According to HSE06 on r2SCAN geometries, an O atom (bonded to 2 In and 1 Ga at 1.85 to 2.17 Å) in a-InGaZnO₄ (cooling rate 3 K/ps) (defect-free, quenched sample 2) (remark: such values missed their lab check; a learned potential made the glass) has a quadrupole coupling C_Q of ¹⁷O of 4.37 MHz.
According to LAK on r2SCAN geometries, an O atom (bonded to 1 In, 1 Ga and 2 Zn; 3.08 Å from the defect) at interstitial H (charge -1; as H on metal; nearest metals In at 1.7 Å, In at 3.1 Å, In at 3.3 Å, Ga at 3.6 Å and Zn at 3.7 Å) in amorphous In-Ga-Zn oxide (In:Ga:Zn = 3:1:2) (remark: such values missed their lab check; a learned potential made the glass; usually not the lowest form at this charge) has a quadrupole coupling C_Q of ¹⁷O of 2.07 MHz.
According to r2SCAN, an O atom (bonded to 2 In and 2 Zn; 2.87 Å from the defect) at an O vacancy holding two H (charge 0; as two H on metals; the missing O was bonded to 4 In; nearest metals In at 2.3 Å, In at 2.6 Å, In at 2.6 Å, In at 2.8 Å and Zn at 3.0 Å) in amorphous ternary oxide containing indium and zinc in a mole ratio of 1 to 2 (remark: such values missed their lab check; a learned potential made the glass; the sign means little, as η is near 1) has a quadrupole coupling C_Q of ¹⁷O of -2.61 MHz and a field-gradient asymmetry η of 0.98.
At the HSE06 on r2SCAN geometries level, an O atom (bonded to 2 In and 2 Ga; 2.88 Å from the defect) at an O vacancy holding one H (charge -1; as H on metal; the missing O was bonded to 1 In and 2 Ga; nearest metals Ga at 1.9 Å, In at 2.0 Å, Ga at 2.4 Å, Ga at 3.4 Å and Ga at 3.6 Å) in amorphous In-Ga oxide (In:Ga = 1:5) (remark: such values missed their lab check; a learned potential made the glass; metals trap two of the electrons, and in HSE06 such forms are almost never as stable as charge +1) shows a quadrupole coupling C_Q of ¹⁷O of -2.66 MHz.
At the r2SCAN with semicore states level, an O atom (bonded to 2 In and 1 Ga at 1.90 to 2.17 Å) in amorphous ternary oxide containing indium and gallium in a mole ratio of 3 to 1 (defect-free, quenched sample 4) (remark: such values missed their lab check; a learned potential made the glass) shows a quadrupole coupling C_Q of ¹⁷O of 6.30 MHz.
According to r2SCAN, an O atom (bonded to 4 In; to 3 In without the defect; 3.45 Å from the defect) at interstitial H (charge -1; as a hydroxyl; nearest metals In at 2.6 Å, In at 2.7 Å, In at 2.7 Å, In at 2.8 Å and In at 2.9 Å) in amorphous In-Ga-Zn-O (In:Ga:Zn = 10:1:1) (remark: such values missed their lab check; a learned potential made the glass; it may ionize in a larger cell; metals trap two of the electrons, and in HSE06 such forms are almost never as stable as charge +1) has a quadrupole coupling C_Q of ¹⁷O of -2.34 MHz and a field-gradient asymmetry η of 0.88.
According to r2SCAN, an O atom (bonded to 2 Ga and 1 Zn at 1.86 to 1.97 Å) in amorphous In-Ga-Zn-O (In:Ga:Zn = 2:2:1) (defect-free, quenched sample 6) (remark: such values missed their lab check; a learned potential made the glass) has a quadrupole coupling C_Q of ¹⁷O of 5.19 MHz and a field-gradient asymmetry η of 0.29.
According to LAK on r2SCAN geometries, an O atom (bonded to 1 In and 3 Zn at 2.00 to 2.17 Å) in amorphous In-Ga-Zn-O (In:Ga:Zn = 5:1:6) (defect-free, quenched sample 2) (remark: such values missed their lab check; a learned potential made the glass) has a quadrupole coupling C_Q of ¹⁷O of 1.64 MHz.
At the LAK on r2SCAN geometries level, an O atom (bonded to 2 Ga; to 3 Ga without the defect; 3.13 Å from the defect) at an O vacancy (charge 0; the missing O was bonded to 3 Ga; nearest metals Ga at 1.6 Å, Ga at 1.6 Å, Ga at 1.9 Å, Ga at 3.4 Å and Ga at 3.5 Å) in non-crystalline Ga₂O₃ (remark: such values missed their lab check; a learned potential made the glass) shows a quadrupole coupling C_Q of ¹⁷O of -5.21 MHz.
At the LAK on r2SCAN geometries level, an O atom (bonded to 4 In at 2.14 to 2.25 Å) in non-crystalline In₂O₃ (defect-free, quenched sample 3) (remark: such values missed their lab check; a learned potential made the glass) shows a quadrupole coupling C_Q of ¹⁷O of 1.79 MHz.
According to HSE06 on r2SCAN geometries, an O atom (bonded to 1 In, 1 Ga and 1 Zn; 3.83 Å from the defect) at interstitial H (charge +1; as a hydroxyl; nearest metals Zn at 2.4 Å, Zn at 2.5 Å, Ga at 2.6 Å, Zn at 2.7 Å and In at 2.7 Å) in amorphous In-Ga-Zn-O (In:Ga:Zn = 1:3:2) (remark: such values missed their lab check; a learned potential made the glass) has a quadrupole coupling C_Q of ¹⁷O of 5.59 MHz.
According to r2SCAN, an O atom (bonded to 1 Ga and 2 Zn; 3.90 Å from the defect) at interstitial H (charge +1; as a hydroxyl; nearest metals Ga at 2.4 Å, Zn at 2.4 Å, Zn at 2.6 Å, Ga at 3.2 Å and Zn at 3.4 Å) in amorphous In-Ga-Zn-O (In:Ga:Zn = 1:3:6) (remark: such values missed their lab check; a learned potential made the glass) has a quadrupole coupling C_Q of ¹⁷O of 4.90 MHz and a field-gradient asymmetry η of 0.54.
According to r2SCAN, an O atom (bonded to 1 In, 1 Ga and 1 Zn; 2.85 Å from the defect) at interstitial H (charge -1; as H on metal; nearest metals Ga at 1.6 Å, Zn at 2.1 Å, Zn at 3.0 Å, In at 3.2 Å and Zn at 3.3 Å) in amorphous In-Ga-Zn oxide (In:Ga:Zn = 1:1:2) (remark: such values missed their lab check; a learned potential made the glass; usually not the lowest form at this charge; includes a lasting rearrangement of the glass) has a quadrupole coupling C_Q of ¹⁷O of 4.41 MHz and a field-gradient asymmetry η of 0.82.
According to HSE06 on r2SCAN geometries, an O atom (bonded to 1 In, 1 Ga and 2 Zn; 3.87 Å from the defect) at an O vacancy holding one H (charge -1; as H on metal; the missing O was bonded to 3 In and 1 Zn; nearest metals In at 1.7 Å, Zn at 2.1 Å, In at 2.5 Å, In at 2.6 Å and In at 3.4 Å) in amorphous In-Ga-Zn-O (In:Ga:Zn = 5:1:3) (remark: such values missed their lab check; a learned potential made the glass; it may ionize in a larger cell; metals trap two of the electrons, and in HSE06 such forms are almost never as stable as charge +1; the sign means little, as η is near 1) has a quadrupole coupling C_Q of ¹⁷O of 2.49 MHz.
At the r2SCAN with semicore states level, an O atom (bonded to 1 In, 1 Ga and 1 Zn at 1.84 to 2.27 Å) in amorphous In-Ga-Zn-O (In:Ga:Zn = 2:1:1) (defect-free, quenched sample 1) (remark: such values missed their lab check; a learned potential made the glass) shows a quadrupole coupling C_Q of ¹⁷O of 3.78 MHz.
According to LAK on r2SCAN geometries, an O atom (bonded to 3 In and 1 Ga; 3.52 Å from the defect) at interstitial H (charge -1; as H on metal; nearest metals Zn at 1.8 Å, In at 1.8 Å, In at 2.8 Å, Ga at 2.9 Å and In at 3.0 Å) in amorphous In-Ga-Zn oxide (In:Ga:Zn = 4:1:1) (remark: such values missed their lab check; a learned potential made the glass; usually not the lowest form at this charge) has a quadrupole coupling C_Q of ¹⁷O of 3.72 MHz.
At the r2SCAN level, an O atom (bonded to 1 In, 1 Ga and 1 Zn; 3.66 Å from the defect) at an O vacancy holding two H (charge +2; as one H on metal and a hydroxyl; the missing O was bonded to 2 Ga and 1 Zn; nearest metals Ga at 1.8 Å, Zn at 1.9 Å, Ga at 2.0 Å, Ga at 3.2 Å and Ga at 3.4 Å) in amorphous In-Ga-Zn oxide (In:Ga:Zn = 1:1:4) (remark: such values missed their lab check; a learned potential made the glass) shows a quadrupole coupling C_Q of ¹⁷O of -4.41 MHz and a field-gradient asymmetry η of 0.84.
According to r2SCAN, an O atom (bonded to 3 Ga; 2.66 Å from the defect) at interstitial H (charge -1; as H on metal; nearest metals Ga at 1.6 Å, Ga at 2.2 Å, Ga at 3.2 Å, Ga at 3.3 Å and In at 3.4 Å) in amorphous In-Ga-Zn-O (In:Ga:Zn = 1:4:1) (remark: such values missed their lab check; a learned potential made the glass; usually not the lowest form at this charge; includes a lasting rearrangement of the glass) has a quadrupole coupling C_Q of ¹⁷O of -4.48 MHz and a field-gradient asymmetry η of 0.71.